Within rev-vdW-DF2, an ordered monolayer of the sulfonic acid C10H5F17O3S (R-SO3H → RSO3* + ½ H2, R = 1H,1H,2H,2H-perfluorodecyl) on Ag(111) (clean surface) (molecular coverage 2.32 nm⁻², 1 per periodic cell) (remark: this kind of calculation missed its lab check) is found to have a monolayer thickness (from the uncoated surface's top atom to the molecules', not counting H) of 11.8 Å.
Within rev-vdW-DF2, an ordered monolayer of the sulfonic acid C4H10O3S (R-SO3H → RSO3* + ½ H2, R = butyl) on Rh(111) (clean surface) (molecular coverage 4.02 nm⁻², 1 per periodic cell) (remark: this kind of calculation missed its lab check) is found to have a monolayer thickness (from the uncoated surface's top atom to the molecules', not counting H) of 7.0 Å.
Within rev-vdW-DF2, an ordered monolayer of the phosphonic acid C4H11O3P (R-PO(OH)2 → RPO3H* + ½ H2, R = butyl) on bare (001) face of tetragonal W₂N adopting the β-Mo₂N structure (molecular coverage 3.64 nm⁻², 2 per periodic cell) (remark: this kind of calculation missed its lab check) is found to have a monolayer thickness (from the uncoated surface's top atom to the molecules', not counting H) of 6.8 Å.
Within rev-vdW-DF2, an ordered monolayer of the sulfonic acid C10H5F17O3S (R-SO3H → RSO3* + ½ H2, R = 1H,1H,2H,2H-perfluorodecyl) on Al(111) (clean surface) (molecular coverage 3.63 nm⁻², 1 per periodic cell) (remark: this kind of calculation missed its lab check) is found to have a monolayer thickness (from the uncoated surface's top atom to the molecules', not counting H) of 15.0 Å.
An ordered monolayer of the sulfonic acid C4H10O3S (R-SO3H → RSO3* + H*, R = butyl, H* on a surface anion) on bare SnO₂(110) in the rutile structure (molecular coverage 2.33 nm⁻², 1 per periodic cell) was studied in rev-vdW-DF2 (remark: this kind of calculation missed its lab check; sensitive to the slab's thickness), where its monolayer thickness (from the uncoated surface's top atom to the molecules', not counting H) equals 3.0 Å.
Within rev-vdW-DF2, an ordered monolayer of the carboxylic acid C13H26O2 (R-COOH → RCOO* + H*, R = dodecyl, H* on a surface anion) on adsorbate-free wurtzite-structure ZnO(101̄0) (molecular coverage 4.47 nm⁻², 3 per periodic cell) (remark: this kind of calculation missed its lab check) is found to have a monolayer thickness (from the uncoated surface's top atom to the molecules', not counting H) of 14.6 Å.
Within rev-vdW-DF2, an ordered monolayer of the carboxylic acid C8H8O2 (R-COOH → RCOO* + H*, R = benzyl, H* on a surface anion) on adsorbate-free monoclinic HfO₂(001) surface (molecular coverage 3.79 nm⁻², 2 per periodic cell) (remark: this kind of calculation missed its lab check; includes a rearrangement of the surface) is found to have a monolayer thickness (from the uncoated surface's top atom to the molecules', not counting H) of 5.5 Å.
Within rev-vdW-DF2, an ordered monolayer of the carboxylic acid C13H26O2 (R-COOH → RCOO* + ½ H2, R = dodecyl) on bare Ni(111) (3.85 molecules per nm², 1 per cell) (remark: this kind of calculation missed its lab check) is found to have a monolayer thickness (from the uncoated surface's top atom to the molecules', not counting H) of 13.0 Å.